scalar-relativistic r²SCAN predicts that the Ba + La system (two neutral atoms in free space) (lowest electronic state found, spin-unrestricted) has a ⟨S²⟩ at 2.4 Å of 3.79, a ⟨S²⟩ at 2.6 Å of 8.76 and a ⟨S²⟩ at 2.8 Å of 8.76.
optB88-vdW//rev-vdW-DF2 predicts that the reaction N2H4(g) → 2 H2(g) + N2(g) (remark: not checked against measurements) has a reaction energy from total electronic energies of -0.34 eV, a Gibbs reaction energy at 200 °C, all gases at 1 bar each of -2.00 eV, a Gibbs reaction energy at 300 °C, all gases at 1 bar each of -2.25 eV and a Gibbs reaction energy at 400 °C, all gases at 1 bar each of -2.51 eV.
ωB97M-V//ωB97X-D3(BJ) predicts that gaseous TiCp(OMe)⁺ (cation of: (cyclopentadienyl)(methoxo)titanium) has a spin multiplicity of the ground state of 2.
PBE0-D3(BJ)//ωB97X-D3(BJ) gives an intermediate of the gas-phase ligand exchange Rh(cod)Cp + AlH3 → RhH(cod) + AlH2Cp (singlet, with both the old and the new bonds; cod: 1,5-cyclooctadiene) (remark: not checked against measurements) a 298 K enthalpy referenced to the isolated reactants of -66.3 kJ mol⁻¹.
r²SCAN-D4//PBE0-D3(BJ) predicts that the gas-phase reaction Ti(OiPr)4 → Ti(OH)(OiPr)3 + propene (remark: not checked against measurements) has a single-step barrier height in enthalpy at 298 K of 228.0 kJ mol⁻¹.
transition-state theory on r²SCAN+rVV10 predicts that the reaction Ru(dmbd)(CO)3 → Ru(dmbd)(CO)2* + CO* (Ru(dmbd)(CO)3 = tricarbonyl(2,3-dimethylbutadiene)ruthenium) at a full inhibitor layer of ethanol (bound by EtOH → C2H5O* + ½ H2; 5.7 per nm²) on clean Ru(0001) (1.57 nm² cell, gas at 10 Pa) (remark: not checked against measurements; from a constrained structure, not a true saddle; the inhibitors move aside, over an unknown barrier; the top may be a constrained point on the way into the layer; with estimated vibrations) has a log10 of the net rate per site in s⁻¹ at 150 °C, ignoring competing reactions of -11.7, a log10 of the net rate per site in s⁻¹ at 250 °C, ignoring competing reactions of -10.0 and a log10 of the net rate per site in s⁻¹ at 350 °C, ignoring competing reactions of -8.7.
DFT (LDA) predicts that Ti-alloyed polar Pca2₁ HfO$_2$ with Ti on 6.25% of cation sites ((111) film at -1% biaxial strain, one quasi-random Hf30Ti2O64 cell, single domain, axis 1 the long one and 3 along the polarization as counted from fluorite) (remark: not checked against measurements) has a piezoelectric tensor element e33 of -1.65 C/m2, a piezoelectric tensor element e31 of -1.29 C/m2, a piezoelectric tensor element e32 of -1.50 C/m2, a piezoelectric tensor element e15 of -0.19 C/m2 and a piezoelectric tensor element e24 of 0.77 C/m2.
scalar-relativistic r²SCAN gives the H + He system (two neutral atoms in free space) (lowest electronic state found, relative to the separate atoms) (remark: not checked against measurements) a pair interaction energy at an interatomic distance of 0.25 Å of 39.18 eV, a pair interaction energy at an interatomic distance of 0.3 Å of 26.85 eV, a pair interaction energy at an interatomic distance of 0.35 Å of 19.30 eV, a pair interaction energy at an interatomic distance of 0.4 Å of 14.47 eV, a pair interaction energy at an interatomic distance of 0.45 Å of 11.24 eV and a pair interaction energy at an interatomic distance of 0.5 Å of 8.986 eV.
DFT-r2SCAN predicts that a Si dangling bond (backed by three Si, a centre of the Pb family) near the interface of SiO$_2$/Si(001) (model 3) (0.9 Å into the Si from interface 1) (remark: one site in one model; the same calculation in HSE06 failed its lab check) has a U_eff (q = 0) of 0.74 eV.
r²SCAN+rVV10 gives ZrO$_2$ (Pca2₁) ((111) film at +2% biaxial strain, lowest unconstrained path found for polarization reversal in 32 formula units) (remark: not checked against measurements) a ΔE$_{sw}$ (switching barrier) of 26.0 meV per formula unit.
r²SCAN+rVV10 predicts that the reaction O-H* + MoO2Cl2 → O-MoO2Cl* + HCl at a full inhibitor layer of butyltrihydroxysilane (bound by Si(nBu)(OH)3 + H* → SiC4H11O2* + H2O; 2.8 per nm²), less one molecule per cell, on a-SiO$_2$ slab with 4.1 surface OH per nm² (1.45 nm² cell) (remark: not checked against measurements; one patch of a glass that a learned potential made; the slab has a lower form) has a TS energy relative to separated reactants of -0.57 eV, a ΔE‡ (from the adsorbed state) of 0.48 eV, a ΔE$_r$ for forming the adsorbed products from the non-interacting reactants of -0.99 eV and a reaction energy including product desorption, relative to the separated reactants of -0.53 eV.
ωB97M-V/SMD//B3LYP-D4 predicts that the second saddle point along the path for aqueous-phase Si–N cleavage by OH⁻ in a Si(NH$_2$)$_2$F–N(SiH$_3$)$_2$ cluster representing silicon nitride (3 further explicit waters, etchant at 1 mol/L, associative path; at this point: Si-N breaks) has a bond order (Wiberg) of the Si–N linkage to the departing fragment of 0.16, an IAO net charge q(Si) of the central atom of 1.85 e and a partial charge on the leaving nitrogen from intrinsic atomic orbital analysis of -1.36 e.
CCSD(T) with measured sublimation enthalpies gives TaF$_5$(g) + 5 AlI$_3$(g) → Ta(s) + 5 AlFI$_2$(g) + (5/2) I2(g) a Δ$_r$H(298 K) of 3.95 eV.
r²SCAN+rVV10 predicts that the reaction Ta(NMe2)5 → Ta(NMe2)4* + NMe2* (Ta(NMe2)5 = pentakis(dimethylamido)tantalum) at a full inhibitor layer of acetylacetone (enol) (bound by Hacac → C5H7O2* + ½ H2; 2.7 per nm²), less one molecule per cell, on clean Cu(111) (1.48 nm² cell) (remark: an unconfirmed saddle; the inhibitors move aside, over an unknown barrier) has a r‡(Ta–N) for the reacting atoms of 3.01 Å, a r‡(Ta–Cu) for the reacting atoms of 3.06 Å and a r‡(N–Cu) for the reacting atoms of 2.00 Å.
ωB97M(2)//PBE0-D3(BJ) predicts that the gas-phase reaction AsH2Et → AsH2 + Et has a bond dissociation enthalpy at 298 K of 261.4 kJ mol⁻¹.
r²SCAN ΔSCF on r²SCAN+rVV10 geometries gives a C atom (in CH3; bonded to 3 H, and to In of the surface) of reacted ZnMe2 (split into CH3Zn (on O) and CH3 (on In)) on bare a-InGaZnO$_4$ (coverage 0.86 per nm²) (remark: not checked against measurements; one small patch, and a learned potential made the glass; other products may be lower) a core-level C 1s binding-energy shift (relative to C bonded to 3 H and Zn in gaseous ZnMe2) of 0.06 eV, an initial-state part of the C 1s shift (relative to C bonded to 3 H and Zn in gaseous ZnMe2) of 1.50 eV and a final-state (screening) part of the C 1s shift (relative to C bonded to 3 H and Zn in gaseous ZnMe2) of -1.44 eV.